DFT results

According to rev-vdW-DF2//r2SCAN+rVV10, the etch step (*O)2SiF2 + NF3(g) → (*O)SiF3 + *ONF2 (NF3 breaking the Si-O back bond) on amorphous SiO2 with 4.1 F per nm² (at the Si that starts bonded to F at 1.56, F at 1.58, O at 1.60 and O at 1.61 Å, whose 1.61 Å bond breaks, 1.45 nm² cell) (remark: r2SCAN+rVV10 missed its lab check on barriers; a lower path may exist; one patch of a glass that a learned potential made; one site of one small amorphous model; the surface is metastable, as it has a lower form) has an activation energy Ea with respect to the adsorbed reactant state of 1.87 eV, a ΔETS vs. isolated reactants of 1.62 eV, a reverse barrier of 1.83 eV and a ΔE‡_overall (maximum of Ej − Ei with state j after state i) of 1.87 eV.